With PBEsol+DMFT, we obtain for a (001) thin film of Ir3FeRu (film thickness ~10 Å, plane indexed on the ordered lattice, Co replacing the outermost Ir atoms) a max. long-lived d moment (PM state) of 1.115 μ_B, a largest instantaneous d-shell magnetic moment of 2.150 μ_B and an effective mass enhancement of 1.864.